{"compound": "tetragonal Ni2ScP2(100) surface", "space_group": "I4/mmm", "system": "3.7 Å film", "method": "HSE03", "D(E) averaged from about 0.2 eV below to about 0.2 eV above E_F [states/eV per atom]": 0.467}
{"compound": "stannite-type copper zinc germanium sulfide", "system": "substitutional Ca impurity at the Cu site, 1 in 10", "method": "HSE", "remark": "doubtful: it includes the strain energy of another functional's geometry", "substitutional energy [eV]": -1.01}
{"compound": "tetragonal GaZn4Ca5", "space_group": "P4/mmm", "method": "vdW-DF", "D(E) averaged from about 0.2 eV below to about 0.2 eV above E_F [states/eV per atom]": 0.641}
{"compound": "monoclinic SnVHfS6", "space_group": "Cm", "system": "ultrathin sheet, 2 layers", "method": "rVV10", "remark": "doubtful", "work function Φ [eV]": 6.09}
{"compound": "orthorhombic HfSrBaS4", "space_group": "Cmmm", "method": "r²SCAN", "ΔH_f [eV/atom]": -2.19}
{"compound": "monoclinic CuIr(010) surface", "space_group": "C2/m", "system": "8.0 Å film", "method": "r²SCAN", "work function Φ [eV]": 4.66}
{"compound": "tetragonal IrMo(110) surface", "space_group": "P4/mmm", "system": "3.9 Å film", "method": "DFT-LDA", "remark": "doubtful", "D(E) averaged from about 0.2 eV below to about 0.2 eV above E_F [states/eV per atom]": 1.038}
{"compound": "vanadium aluminum carbide MAX phase", "system": "substitutional Mn impurity at the vanadium site, 1 in 16", "method": "r²SCAN", "D(E) averaged from about 0.4 eV below to about 0.4 eV above E_F [states/eV per atom]": 0.568}
{"compound": "hexagonal Ni2PdCo3(11-20) surface", "space_group": "P-6m2", "system": "5.1 Å film", "method": "GGA-PBEsol", "remark": "doubtful", "DOS spin polarization near E_F [%]": -80.09}
{"compound": "YIrSn", "space_group": "Pnma", "system": "(001) surface, 15.9 Å film", "method": "GGA-PBEsol", "computed band-gap energy [eV]": 0.00}
{"compound": "AlTa2C MAX phase(11-20) surface", "system": "7.7 Å film", "method": "PET-OMat-S (machine-learned potential)", "γ_surf [J/m2]": 2.64}
{"compound": "monoclinic Sb2SeTe2", "space_group": "C2/m", "system": "ultrathin sheet, 1 layer", "method": "rev-vdW-DF2", "conduction-band effective mass [m0]": 0.11}
{"compound": "TaRhCu2Ni2", "space_group": "Imm2", "method": "rev-vdW-DF2", "ΔH_f [eV/atom]": -0.20}
{"compound": "CaLaZn", "space_group": "I4mm", "system": "neutral Ca-on-Zn antisite, 27-atom cell, from the pure elements", "method": "optB88-vdW", "remark": "doubtful: it includes the strain energy of another functional's geometry", "E_form [eV]": 1.15}
{"compound": "rhombohedral Ni3PdCo", "space_group": "R3m", "method": "GGA-PBEsol", "average volume per atom [Å3/atom]": 11.4}
{"compound": "MnFe8Co3Ni4", "space_group": "P4mm", "method": "HSE", "remark": "doubtful: it includes the strain energy of another functional's geometry", "ΔH_f [eV/atom]": 0.04}